Calculated properties

ordered PbTe0.5S0.5 [R-3m] by GGA-PBE → heat of formation -0.55 eV/atom
ordered Cd0.5Hg0.5Se0.5Te0.5 [P3m1] by PET-OMAD-S (machine-learned potential) → heat of formation -0.29 eV/atom
Li2Fe2F7 (lithium iron fluoride) [Imm2] by PBE+U → heat of formation -2.79 eV/atom
BiSb3Se6 [R3m] by PET-OMat-S+D3(BJ) (machine-learned potential) → heat of formation -0.31 eV/atom
Ti3CN2 [Immm] by r²SCAN → heat of formation -1.70 eV/atom
AgCu2Sn intermetallic [F-43m] by GGA-PBEsol → heat of formation 0.10 eV/atom
IrAuZn2Ge2 (iridium gold zinc germanide) [R3m] by PET-OMat-S (machine-learned potential) → heat of formation -0.16 eV/atom
LuGaPb intermetallic [Imma] by r2SCAN+rVV10 (remark: doubtful: it includes the strain energy of another functional's geometry) → heat of formation -0.20 eV/atom